With DFT (r2SCAN), we obtain for Ca$_{2}$MnIr$_{3}$ (space group R$\bar{3}$m, rhombohedral) a gain of a non-collinear order over the lowest collinear one of 0.0 meV per magnetic atom, a gain of a non-collinear order with the crystal held of 8.0 meV per magnetic atom, a gain of a non-coplanar order over the lowest flat or collinear one of 0.0 meV per magnetic atom, a gain of the lowest order found, collinear or not, over the try's own of 0.0 meV per magnetic atom, a net moment per magnetic atom with spins free to turn of 0.00 μB and a magnetisation with spins free to turn of 0.00 T.

Calculations on Mg$_{2}$VO$_{3}$ (space group P$\bar{3}$m1, trigonal) with r2SCAN+U yield a gain of a non-collinear order over the lowest collinear one of 9.8 meV per magnetic atom, a gain of a non-collinear order with the crystal held of 27.6 meV per magnetic atom, a gain of a non-coplanar order over the lowest flat or collinear one of 0.0 meV per magnetic atom, a gain of the lowest order found, collinear or not, over the try's own of 9.8 meV per magnetic atom, an angle between the nearest spins that lie on no one line of 120 ° and a net moment per magnetic atom with spins free to turn of 0.00 μB.

With DFT (r2SCAN), we obtain for Mn$_{2}$Ir (space group Cmcm, orthorhombic) a gain of a non-collinear order over the lowest collinear one of 11.9 meV per magnetic atom, a gain of a non-collinear order with the crystal held of 6.5 meV per magnetic atom, a gain of a non-coplanar order over the lowest flat or collinear one of 0.0 meV per magnetic atom, a gain of the lowest order found, collinear or not, over the try's own of 11.9 meV per magnetic atom, an angle between the nearest spins that lie on no one line of 157 ° and a net moment per magnetic atom with spins free to turn of 0.00 μB.

With r2SCAN+U, we obtain for RbNiAsO$_{4}$ (space group R$\bar{3}$, rhombohedral) a gain of a non-collinear order over the lowest collinear one of 0.0 meV per magnetic atom, a gain of a non-collinear order with the crystal held of 0.0 meV per magnetic atom, a gain of a non-coplanar order over the lowest flat or collinear one of 0.0 meV per magnetic atom, a gain of the lowest order found, collinear or not, over the try's own of 0.0 meV per magnetic atom, a net moment per magnetic atom with spins free to turn of 0.00 μB and a magnetisation with spins free to turn of 0.00 T.

With r2SCAN+U, we obtain for Mn3O4 (space group I41/amd) a gain of a non-collinear order over the lowest collinear one of 0.0 meV per magnetic atom, a gain of a non-collinear order with the crystal held of 0.0 meV per magnetic atom, a gain of a non-coplanar order over the lowest flat or collinear one of 0.0 meV per magnetic atom, a gain of the lowest order found, collinear or not, over the try's own of 0.0 meV per magnetic atom, a net moment per magnetic atom with spins free to turn of 0.00 μB and a magnetisation with spins free to turn of 0.00 T.

With r2SCAN+rVV10, we obtain for Mn$_{3}$Fe (space group Pmmm, orthorhombic) a gain of a non-collinear order over the lowest collinear one of 0.0 meV per magnetic atom, a gain of a non-collinear order with the crystal held of 0.0 meV per magnetic atom, a gain of a non-coplanar order over the lowest flat or collinear one of 0.0 meV per magnetic atom, a gain of the lowest order found, collinear or not, over the try's own of 0.0 meV per magnetic atom, a net moment per magnetic atom with spins free to turn of 1.38 μB and a magnetisation with spins free to turn of 1.24 T.